Computed values

| Formula | Space group | System | Theory | Surface energy σ [J m⁻²] |
|---|---|---|---|---|
| ZrGa2 | P63/mmc | (21-30) surface | r2SCAN | 1.44 |